Computed values

When Ga7AlTe2Se6 (No. 156) is calculated with PBEsol, the electron effective mass is 0.11 electron masses.
When Fe3CoNi12 (No. 123) is calculated with PET-OMat-S (machine-learned potential) (remark: without LO-TO splitting), the highest zone-center phonon is 278 cm⁻¹.